First-principles data

HSE06+D3 gives C$_{8}$H$_{4}$P$_{2}$ (P2$_{1}$/c) a volume of 15.1 Å³ per atom.
SOGGA gives Ba$_{4}$Zn$_{6}$TlInSn$_{8}$ (I$\bar{4}$2m) (remark: doubtful) a density of states within about 0.4 eV of the Fermi level of 0.268 states/eV per atom.
DFT-r2SCAN gives InGa$_{3}$BBi$_{5}$ (R3m) a formation energy of 0.22 eV per atom.
optPBE-vdW gives PtNi3Ge2 (P3m1) (remark: doubtful: it includes the strain energy of another functional's geometry) a formation energy of -0.21 eV per atom.
DFT-PBEsol gives Co$_{2}$Cu$_{7}$ (P$\bar{3}$1m) a volume of 11.1 Å³ per atom.
DFT-PBEsol gives Co3Al2 (P4/mmm) a density of states within about 0.2 eV of the Fermi level of 0.679 states/eV per atom, a spin polarisation near the Fermi level of -28.64 % and a largest spin moment on one atom of 1.780 μB.
DFT-HSE06 gives Bi$_{3}$GaS$_{3}$Te$_{3}$ (Pm) (-1.2% (001) biaxial strain) a calculated smallest direct gap of 1.148 eV and a median energy of the optical transitions of 3.449 eV.
SCAN predicts that Pd4Au5 (C2/m) has a volume of 16.0 Å³ per atom.
TM gives BaBiPS$_{4}$ (C2/m) a density of states within about 0.4 eV of the Fermi level of 0.317 states/eV per atom.
DFT-PBEsol predicts that CsLaCdTe3 (Cmcm) (+1.5% uniaxial strain along [100], other dimensions held) has an energy relative to the unstrained cell of 1.017 meV/atom and a uniaxial stress, positive in tension of 0.631 GPa.
DFT-r2SCAN gives ordered Ba$_{0.75}$Sr$_{0.25}$NiO$_{2}$ (Imm2) (remark: doubtful) a hole mass (harmonic mean over directions) of 1.322 m_e.
DFT-r2SCAN gives In3Al3As4P2 (Cm) (at 1.5 GPa) a lattice constant a of 15.16 Å, a lattice constant b of 4.075 Å, a lattice constant c of 9.742 Å, a density of 4.515 g/cm³, a mean distance to the nearest neighbour of 2.444 Å and a shortest distance from In to its first shell of neighbours of 2.521 Å.
rVV10 predicts that 3R-NbS$_{2}$ has a formation energy of -1.17 eV per atom. In experiments on NbS2 (phase not stated), the formation enthalpy is -356 kJ/mol (298.15 K).
PET-MAD-S 1.6 (machine-learned potential) predicts that GaBSi$_{4}$Sb$_{2}$ (I$\bar{4}$) has a lowest optical phonon at the zone centre (negative if imaginary) of 106.6 cm⁻¹.
PET-OMat-S (machine-learned potential) predicts that ordered Ta$_{0.5}$Nb$_{1.5}$NiSi$_{2}$ (Cm) has a formation energy of -0.68 eV per atom.
r2SCAN+D3(BJ) predicts that C$_{12}$H$_{10}$Br$_{2}$ZnN$_{2}$O$_{4}$ (P$\bar{1}$) has a hole mass (harmonic mean over directions) of 0.988 m_e.